formula	space group	system	functional	remark	result
densified glassy SiO$_2$	-	one H2O molecule, diffusion bottleneck of a single cell, in an Si10O10 ring, centered 1.53 Å from the closest atom of the guest-free glass, closest contact d(H–O) = 1.48 Å	r2SCAN+rVV10	not checked against measurements; the glass is a bond-switching model; a lower path may be missing	activation energy for permeation, from the gas phase to the top of the easiest path through the glass 0.77 eV; percolation barrier for diffusion through the glass, measured from the deepest site 1.46 eV; ZPVE contribution to the permeation energy barrier 0.14 eV
C15 HfNi2	Fd-3m	r2SCAN structure	r2SCAN + Boltzmann transport with a constant mean free path	this method missed its lab check; the mean Hall coefficient's sign depends on the scattering that is assumed	ordinary Hall coefficient R$_0$ in the weak-field limit at 295 K (negative for electron-like carriers) 2.52 ×10⁻¹⁰ m³/C
one In atom on free-standing monolayer InSe with one Se vacancy in the upper face	-	-	rev-vdW-DF2 on r2SCAN+rVV10 geometries	the same calculation in r2SCAN+rVV10 missed its lab check	binding strength at the deepest site, measured from the isolated atom (positive if bound) 1.94 eV; penetration transition-state energy vs. free atom -0.27 eV; energy change from an adatom on the pristine sheet to the most stable site -0.57 eV; transition-state energy for passing through the sheet, relative to an adatom on the pristine sheet 1.09 eV
a free-standing (001) film of 6 cation layers cut from polar orthorhombic (Pca21) HfO2	-	polar axis c, 1×2 cell, with 2 × (OH⁻ added on the positive face and H⁺ added on the negative face), doped with 1 Al for Hf and 1 F for O per 52 Å² cell, dopants in the outermost cation layer at the polarization's positive face	r2SCAN+rVV10	not checked against measurements; sensitive to the arrangement of H	doping-induced change in the vacuum level difference (positive polar surface minus negative polar surface) -0.10 eV
slab model of the tetragonal HfO$_2$ (101) surface (P42/nmc, free-standing, 10 cation layers)	-	Miller indices referred to a 3.6 × 3.6 × 5.2 Å cell, clean surface	PBEsol on r2SCAN+rVV10 geometries	not checked against measurements	specific surface energy (mean of both faces) 1.24 J m⁻²; excess energy over the monoclinic bulk crystal (space group P21/c) 307.9 meV per cation; polymorph energy of the bulk from which the slab was cut, measured from the monoclinic (P21/c) bulk 134.8 meV per cation; size of the vacuum-level shift from one face to the other 0.00 eV
aqueous-phase HF attack on a GeH(GeH$_3$)$_2$–H cluster representing germanium with cleavage of the Ge–H bond	-	2 additional explicit water molecules, 1 M etchant, direct pathway without adduct formation	ωB97M-V/SMD//B3LYP-D4	this method missed its lab check; ωB97M-V's barriers for Ge and SiGe are far above those from measured etch rates	Gibbs free energy barrier at 25 °C (largest rise from the reactants or any preceding minimum) 153.7 kJ/mol; log10(k$_{Eyring}$/s⁻¹) per bond at 25 °C with 1 mol/L etchant -14.1; Eyring log(k$_2$/M⁻¹ s⁻¹) per bond at 25 °C and infinite dilution -14.1
the reaction Ni(CO)4(g) + Al(CH3)3(g) → NiAl(s) + 3/2 C2H6(g) + 4 CO(g)	-	-	optB88-vdW//rev-vdW-DF2	this method missed its lab check, putting depositions too far uphill	electronic energy of reaction 0.69 eV; reaction free energy at 200 °C with each gas at 1 bar -1.30 eV; reaction free energy at 300 °C with each gas at 1 bar -1.69 eV; reaction free energy at 400 °C with each gas at 1 bar -2.08 eV
gaseous MoOCl(OH)⁺	-	doublet, cation of: chloro(hydroxo)oxomolybdenum	ωB97X-D3(BJ)	-	shortest Mo–O bond length (central atom to ligand) 1.623 Å; maximum centre-to-ligand Mo–O distance 1.793 Å; Mo–Cl separation 2.175 Å; smallest Cl–Mo–O bond angle 111 degrees; ∠(Cl–Mo–O)_max 117 degrees; oxygen–molybdenum–oxygen angle 113 degrees
SrAu2	Imma	r2SCAN structure, axes a < b < c	DFT-r2SCAN	-	ballistic conductance per unit area across the (001) plane 0.396 ×10¹⁵ S/m²; ballistic conductance per unit area across the (100) plane 0.412 ×10¹⁵ S/m²; ballistic conductance per unit area across the (010) plane 0.293 ×10¹⁵ S/m²; ballistic conductance per unit area across the (110) plane 0.408 ×10¹⁵ S/m²; ballistic conductance per unit area across the (101) plane 0.414 ×10¹⁵ S/m²; ballistic conductance per unit area across the (011) plane 0.356 ×10¹⁵ S/m²
osmium (Os)	P6$_3$/mmc	free-standing 0.71 nm thick (10-10) film, 6 atomic layers, Os termination top and bottom, bulk-truncated d$_{12}$ = 0.79 Å	DFT-r2SCAN	magnetic here, unlike the bulk, perhaps spuriously	relaxed interlayer distance between layers 1 and 2 from the top 0.635 Å; relaxed interlayer distance between layers 2 and 3 from the top 1.632 Å; relaxed interlayer distance between layers 3 and 4 from the top 0.723 Å
germanium-doped In$_2$O$_3$ (Ia-3) with [Ge_In] = 1.9×10²¹ cm⁻³ (6.25% of that sublattice)	-	r2SCAN cell dimensions of the dopant-free crystal, periodic neutral dopants on 6-coordinate sites with O ligands, local point group -3, spin-orbit effects excluded	HSE06 on r2SCAN geometries	this method missed its lab check; another form is close in energy, and other methods may prefer it	calculated doped-minus-undoped band gap difference using the host-like band edges -0.318 eV
silicon (Si)	-	point defect Si$_{i}$, orthorhombic C_2v center, charge q = -1	DFT-r2SCAN	-	d(Si–Si) (shortest at the defect, 64-site supercell, one k-point) 2.261 Å; net integrated spin magnetization 1 μB
loss of one H atom from adsorbed BH$_2$OH to the Mo(111) surface, leaving BHOH* and H*	-	-	r2SCAN+rVV10//rev-vdW-DF2	not checked against measurements	reaction energy for separately adsorbed reactants and products -0.29 eV
an S vacancy near the interface of amorphous SiO2 on monolayer MoS2	-	1.5 Å into the monolayer MoS2 from interface 2, at a site bonded to 3 Mo, Fermi level at the VBM of monolayer MoS2, against orthorhombic S8	r2SCAN+rVV10	one site in one model; a nearby site is lower; the defect moves or rebonds away from this site; not converged with the cell's size; a broken-symmetry spin state; not checked against measurements	E$_{form}$(q = -1) 4.41 eV
splitting of a free CoF$_2$(OH) molecule into neutral CoF(OH) and F fragments	-	-	PBE0-D3(BJ)//ωB97X-D3(BJ)	not checked against measurements	bond cleavage energy at 0 K 3.22 eV
the gas-phase dissociation AsH2(vinyl) → AsH2 + C2H3	-	-	CCSD(T)//ωB97X-D3(BJ)	not checked against measurements	bond cleavage energy at 0 K 3.00 eV
gallium phosphide (GaP)	-	point defect Ti$_{Ga}$, +1 charge state, 1 × 10²⁰ defects per cm³, at 300 K within the relaxation time approximation, excluding scattering by free carriers	r2SCAN + T-matrix and Boltzmann transport	this method missed its lab check on dopants that give free carriers; the defect's scattering is probably a little low	cut-off frequency below which phonon modes account for 50% of the lattice heat conduction 1.7 THz; phonon mean free path Λ corresponding to a normalized cumulative thermal conductivity of 50% 450 nm
the reaction CH3NC(CH2)NCH2* + O* → CH3NC(CH2)NCH* + OH* on Ru(10-11)	-	-	RPBE//rev-vdW-DF2	-	ΔE‡ from the separately adsorbed reactants 1.51 eV
HfZrO4	Pc	C on O's site, polar orthorhombic phase, Hf and Zr in alternate (001) planes, charge +1, spin 1/2, on the O site with 2 Hf and 2 Zr at a mean 2.19 Å, about C1 symmetry, nucleus: O with 2 Zr at 2.04 to 2.18 Å and 1 Hf at 2.10 Å, 2.72 Å from the atom with the most spin	DFT-HSE06	this charge is never the stable one	¹⁷O Fermi contact term -10.4 MHz; A$_{dip}$(¹⁷O) (A∥ = A$_{iso}$ + 2A_dip) -4.99 MHz; ¹⁷O NQCC 1.49 MHz; η$_Q$ 0.39; ∫(ρ↑ − ρ↓) dV over the atom's Voronoi cell 0.034 electrons; local s-channel spin population (PAW-sphere projection) 0.001 electrons
amorphous oxide of In and Zn in the atomic ratio 1:5	-	Zn atom (neighbours O at 1.86, 1.93, 2.00 and 2.06 Å; nearest metal In at 2.93 Å; 4.37 Å from the defect) at interstitial H (charge 0; as H on metal; nearest metals Zn at 1.7 Å, Zn at 1.7 Å, In at 2.8 Å, Zn at 3.0 Å and In at 3.0 Å)	LAK on r2SCAN geometries	a learned potential made the glass; the structure isn't a minimum in HSE06; this form is never the stable one in HSE06	l = 0 component of the spin population in the atom's PAW augmentation sphere -0.008 electrons; p-orbital spin population in the atom's PAW sphere -0.004 electrons; atomic d spin population ρ$_d$ within the PAW radius 0.071 electrons
amorphous oxide of In and Ga in the atomic ratio 3:1	-	O atom (bonded to 4 In; 2.94 Å from the defect) at an O vacancy holding one H (charge +1; as H on metal; the missing O was bonded to 1 In and 2 Ga; nearest metals Ga at 1.7 Å, In at 2.2 Å, Ga at 2.4 Å, Ga at 2.7 Å and Ga at 3.5 Å)	LAK on r2SCAN geometries	such values missed their lab check; a learned potential made the glass	¹⁷O C_Q 2.52 MHz
W substituting for Sc at the Σ5 (310)[001] symmetric tilt grain boundary in L12 Al3Sc	-	substituting for Sc 2.2 Å from the boundary plane, one solute atom per 1.06 nm²	DFT-r2SCAN	not checked against measurements	energy of the segregated solute minus that of the solute on a substitutional site in bulk Al$_3$Sc -0.35 eV
the first transition state in the aqueous cleavage of the Si-O bond of Si(OSiH3)2(OCH3)-OSiH3 (a cluster model of SiO2) by water (helped by H3PO4)	-	3 further explicit waters, etchant at 1 mol/L, associative path; at this point: Si-O forms	B3LYP-D4/C-PCM	-	r(Si–O_leaving) 1.677 Å; magnitude of the imaginary frequency ν‡ 100 cm-1; internuclear distance of the nascent Si–O bond 2.342 Å; angle θ between the incipient bond and the bond to the leaving group (LG) 179 degrees
W(CO)$_6$/CoSi$_2$(111), clean surface, Si-Co-Si trilayer termination	-	molecularly adsorbed at 0.91 per nm²	rev-vdW-DF2	not checked against measurements; partly dissociated, with a bond stretched by over 18%; at best metastable, as a reacted form is lower in r2SCAN+rVV10	adsorption energy, negative when adsorption is favourable -0.50 eV